Computed values

We ran DFT-r2SCAN on silicon dangling bond with two Si neighbors and one O neighbor, near the interface between Si(001) and SiO2 (1.2 Å into the Si from interface 1, total charge 0, reaction: Si• + H2O → Si-OH + H) (remark: one path at one site in one model; the released atom ends up bonded, not free; an end point may not be fully relaxed; more than one step, with one saddle converged; not checked against measurements) and found that its energy of the transition state relative to the neutral dangling bond alone and H2O in the gas is 0.23 eV. When an In atom (neighbours O at 2.04, 2.13, 2.13, 2.15 and 2.16 Å; nearest metal Ga at 3.01 Å; 4.63 Å from the defect) at an O vacancy (charge +1; the missing O was bonded to 3 Ga; nearest metals Ga at 1.8 Å, Ga at 2.0 Å, Ga at 2.2 Å, In at 3.3 Å and Ga at 3.4 Å) in In-Ga-O in the amorphous phase (In:Ga at. ratio 1:2) is calculated with LAK on r²SCAN geometries (remark: not checked against measurements; a learned potential made the glass; the isotropic part lacks core polarization; this form is never the stable one in HSE06), the isotropic ¹¹⁵In hyperfine coupling is 65.5 MHz, the principal ¹¹⁵In hyperfine value (smallest in size) is 63.0 MHz, the principal ¹¹⁵In hyperfine value (middle in size) is 63.2 MHz and the principal ¹¹⁵In hyperfine value (largest in size) is 70.4 MHz. We ran optB88-vdW//rev-vdW-DF2 on the reaction TiBr4(g) + 7/3 [AlI3]2(g) + 7/2 H2(g) → TiAl(s) + 1/6 AlBr3(g) + 7/2 AlBrI2(g) + 7 HI(g) (remark: this method missed its lab check, putting depositions too far uphill) and found that its electronic reaction energy is 9.30 eV, its reaction free energy with each gas at 1 bar (200 °C) is 5.96 eV, its reaction free energy with each gas at 1 bar (300 °C) is 5.33 eV and its reaction free energy with each gas at 1 bar (400 °C) is 4.73 eV. When an additional C atom in a-TaN (in one cell, at the most stable site, with nearby atoms Ta 2.15, Ta 2.17, Ta 2.18, Ta 2.20, Ta 2.22, Ta 2.35 Å away) is calculated with DFT-r2SCAN (remark: a learned potential made the glass), the Bader charge of C is -1.86 e, the rough partial volume of C is 6.2 Å³ and the largest displacement of a host atom (one of N) is 0.26 Å. We ran PBEsol ΔSCF on r²SCAN+rVV10 geometries on an F atom (bonded to W, and to Al of the surface; F-W 2.18 Å, F-surface Al 1.80 Å; one of 2 alike) of intact adsorbed WF6 on clean (110)-oriented NiAl surface (surface coverage 1.08 nm⁻²) (remark: its lab check passed, but had no case like this; partly dissociated, with a bond stretched by over 18%; may be in another magnetic state; at best metastable, as a reacted form is lower) and found that its core-level F 1s binding energy (from the Fermi level, calibrated to one measured line) is 684.96 eV. When the elementary step CHCHN* + * → C2H2* + N* on NiSi2(111) with Si termination is calculated with rev-vdW-DF2 (remark: the surface itself rearranges), the C-N distance in the transition state (breaking bond) is 1.99 Å, the magnitude of the transition state's imaginary frequency (rigid slab) is 380 cm-1, the net Bader charge on the adsorbate in the transition state is -2.67 e and the zero-point correction to the forward barrier is -0.09 eV. When SrTiO3 (perovskite, 8 f.u. cell, 4 Ca in place of Sr) (one quasi-random cell, (111) film at 0% biaxial strain, space group P1, pseudocubic axes a ≤ b ≤ c, single domain at 0 K and fixed strain) is calculated with r²SCAN+rVV10 with PBEsol's Born charges and ε∞ (remark: this method missed its lab check; the perovskite cell's tilts and polarity may come from its cation order; a very soft mode makes the permittivity uncertain normal to the film; the cell is polar, so this may be a frozen ferroelectric's response; omits the quantum motion that keeps real SrTiO3 non-polar), the lowest principal static permittivity is 42.8, the middle principal static permittivity is 161 and the highest principal static permittivity is 510. We ran RPBE//rev-vdW-DF2 on the reaction Ta((CH3)3CN)(N(CH3)2)3(g) + 6 Al(CH3CH(CH2)CH3)3(g) → Al3Ta(s) + 3 Al(CH3CH(CH2)CH3)2(N(CH3)2)(g) + (CH3)3CNH2(g) + 5 CH3CH(CH3)CH3(g) + 7 CH3C(CH2)CH3(g) (remark: this method missed its lab check, putting depositions too far uphill) and found that its electronic reaction energy is -2.72 eV, its reaction free energy with each gas at 1 bar (200 °C) is -9.46 eV, its reaction free energy with each gas at 1 bar (300 °C) is -10.79 eV and its reaction free energy with each gas at 1 bar (400 °C) is -12.11 eV. We ran r²SCAN on HSE06 geometries on a vacancy of N next to a vacancy of Si in beta-Si3N4 [P63/m] (charge 0, spin 1/2, on the N site with 3 Si at a mean 1.73 Å, about Cs symmetry, nucleus: Si with 4 N at 1.73 to 1.74 Å, 4.04 Å from the atom with the most spin, mean of 2 alike) (remark: the isotropic part lacks core polarization) and found that its isotropic ²⁹Si hyperfine coupling a is -2.02 MHz and its axial ²⁹Si hyperfine coupling b (A∥ = a + 2b) is -0.55 MHz. We ran one-shot HSE06 on r²SCAN+rVV10 orbitals and geometries on a free-standing (-101) film of 12 cation layers cut from monoclinic (P21/c) HfO2 (bare) (remark: not checked against measurements; the k-mesh can miss a band edge) and found that its electron affinity (from the bulk band edge, mean of both faces) is 1.97 eV. When the reaction O-H* + HfCl4 → O-HfCl3* + HCl on amorphous Si2N2O with surface coverages of 1.7 nm⁻² for NH2, 3.4 nm⁻² for OH and 3.4 nm⁻² for NH (1.18 nm² surface unit cell) is calculated with optB88-vdW//r²SCAN+rVV10 (remark: r2SCAN+rVV10 missed its lab check on barriers; its edge-sharing tetrahedra may be unusually reactive; one patch of a glass that a learned potential made; the saddle may be that of another motion; the slab has a lower form), the transition-state energy (relative to the separated reactants) is -0.97 eV. When the gas-phase dissociative ionization e⁻ + MoCl5(NHtBu) → MoCl5 + NHtBu⁺ (rearranged) + 2 e⁻ is calculated with B2GP-PLYP-D3(BJ)//ωB97X-D3(BJ) (remark: not checked against measurements; the neutral has a lower form), the thermochemical threshold energy at 0 K is 6.84 eV.